Calculated properties

Calculations on TiNiPb [P-4m2] with GGA-PBEsol yield a formation energy of -0.23 eV per atom.
Calculations on Mg9Ni8O18 [P321] with r2SCAN+U yield a calculated least direct gap of 1.54 eV.